We ran Meep, on r2SCAN on Li2Pr2Ge3 (space group Cmcm) and found that its contrast of the mask's dense lines is 92.9 % and its mask's difference in best focus between two pitches is 12.7 nm.

When Sc4GaS3 (space group I4/mmm) is calculated with r2SCAN, the energy of formation is -1.75 eV/atom.

When Mg3MoO6(12-32) (space group R-3) is calculated with r2SCAN (remark: perhaps lowered by a distortion), the surface energy is 1.04 J/m2.

When Y6Co2In (space group Immm) is calculated with r2SCAN, the volume is 25.8 Å³/atom.